According to DFT (PBEsol), monoclinic LaY$_{2}$In$_{3}$Se$_{6}$ (C2/m) (remark: doubtful) has a m$_{e}$* of 0.69 m₀.

According to DFT (r2SCAN), Al4As3Sb (Pm) has a m$_{e}$* of 0.16 m₀.

According to rev-vdW-DF2, rhombohedral Ba$_{4}$Cd$_{4}$P$_{4}$Br$_{3}$Cl (R3m) has a m$_{e}$* of 0.17 m₀.

According to HISS, trigonal LaPbSbO$_{6}$ (P312) has a m$_{e}$* of 0.50 m₀.

At the vdW-DF3-opt2 level, monoclinic Bi$_{2}$Ti$_{2}$O$_{7}$ (C2/m) shows a m$_{e}$* of 0.79 m₀.

At the DFT (PBEsol) level, tetragonal ZrGeO$_{4}$ (I4$_{1}$/amd) shows a m$_{e}$* of 0.57 m₀.

According to DFT (r2SCAN), rhombohedral Rb$_{4}$SeTe (R$\bar{3}$m) has a m$_{e}$* of 0.32 m₀.

At the DFT (PBEsol) level, rhombohedral CsLi$_{2}$BiBr$_{6}$ (R$\bar{3}$) shows a m$_{e}$* of 0.70 m₀.